DFT results

With r2SCAN+rVV10, we obtain for the reaction HfCpCl3 → Hf(C5H5)Cl2* + Cl* (HfCpCl3 = trichloro(cyclopentadienyl)hafnium) at a full inhibitor layer of aniline (bound by aniline → C6H6N* + ½ H2; 1.9 per nm²) on bare (0001) face of ruthenium (in-plane cell area 1.57 nm²) (remark: not checked against measurements; the inhibitors move aside, over an unknown barrier) an energy change of reaction from isolated reactants to adsorbed products of -1.21 eV.
Calculations on *HCOOH + *F → *HCOO + *HF on Mo(110) with RPBE//rev-vdW-DF2 (remark: not checked against measurements) yield a ΔEr (each adsorbed species calculated separately) of 0.40 eV.